First-principles data

crystal & case & theory & remark & log10 of the surface reaction rate constant relative to the adsorbed state, k in s⁻¹, T = 250 °C \\
\hline
amorphous SiO2 surface with an OH density of 4.1 nm⁻² & reaction Ru(tmm)(CO)3 → Ru(tmm)(CO)2* + CO (Ru(tmm)(CO)3 = tricarbonyl(trimethylenemethane)ruthenium) at a full inhibitor layer of tris(dimethylamino)(methyl)silane (bound by SiMe(NMe2)3 + H* → SiC5H15N2* + C2H7N; 1.4 per nm²), less one molecule per cell,, 1.45 nm² slab cell, gas phase at 10 Pa & transition-state theory on rev-vdW-DF2//r2SCAN+rVV10 & not checked against measurements; an unconfirmed saddle; one patch of a glass that a learned potential made; the slab has a lower form; with estimated vibrations & -5.9 \\